BEEF-vdW run on HfZr3Pd2 in P4mm finished: density of electronic states g(E) within roughly 0.2 eV on either side of the Fermi level = 0.764 states/eV per atom
r²SCAN run on titanium diselenide (TiSe2) in P6_3mc, No. 186, -0.8% biaxial strain in the (0001) plane finished: density of electronic states g(E) within roughly 0.2 eV on either side of the Fermi level = 0.274 states/eV per atom
optB88-vdW run on L12 VRh3, +2.4% uniaxial strain along [001], other dimensions held finished: density of electronic states g(E) within roughly 0.2 eV on either side of the Fermi level = 0.672 states/eV per atom, mean Fermi speed = 4.530 10⁵ m/s, energy relative to the unstrained structure = 9.421 meV per atom, uniaxial stress (+ tensile, − compressive) = 9.211 GPa
LDA run on Mn5 Sn1 in Cmmm, No. 65, on the lattice of Mn5Ge finished: density of electronic states g(E) within roughly 0.2 eV on either side of the Fermi level = 1.012 states/eV per atom, near-E_F spin polarization = 8.38 %, largest local magnetic moment (spin contribution) = 2.496 μ_B